Simulation summary

Q: What does PBE give for rhombohedral RuFeBi2O6 (R3, No. 146) (remark: doubtful: the cell and its end members may not have kept one structure)?
A: The energy of mixing from BiRuO3 and BiFeO3 in the R3c structure is -15.97 meV/atom.